Task: estimate the r²SCAN+rVV10 result for TeSe (No. 19).
Answer: average Bader volume per Te atom 36.1 Å³ and average Bader volume per Se atom 33.6 Å³

Task: estimate the r²SCAN result for SrAg5F8 (No. 119).
Answer: crystal density 6.20 g cm⁻³

Task: estimate the r²SCAN result for Co2FeSi (No. 123).
Answer: N(EF) 0.39 per eV per atom

Task: estimate the r²SCAN result for GdBiF6 (No. 38).
Answer: magnetic moment at the Gd site 6.89 μB

Task: estimate the r²SCAN+rVV10 shifted to the HSE06 gap result for RbTlGeI4 (No. 107).
Answer: long-wavelength refractive index 2.69, electronic contribution to the dielectric constant 7.23, real refractive index (589 nm) 2.91, double refraction at long wavelengths 0.469, refractive-index anisotropy at 589 nm 0.482 and optical absorption edge at 1 μm⁻¹ (direct transitions only) 1.18 eV

Task: estimate the r²SCAN result for Mg2Ir2Zn (Immm).
Answer: electronic density of states N(EF) with SO coupling 0.52 per eV per atom and cohesive energy including spin-orbit coupling 3.85 eV atom⁻¹

Q: What does r²SCAN give for RbNaNiP2 (No. 63)?
A: The computed band gap is 0.8 eV.

Task: estimate the r²SCAN+rVV10 shifted to the HSE06 gap result for Li2BiNpTe4 (No. 10).
Answer: computed absorption onset energy minus bandgap 0.28 eV, optical absorption edge at 10 μm⁻¹ (direct transitions only) 2.39 eV, coefficient of direct absorption for 589 nm light 5.6 per μm and ideal solar cell efficiency for a 0.5 μm thick absorber with direct absorption only 22.3 %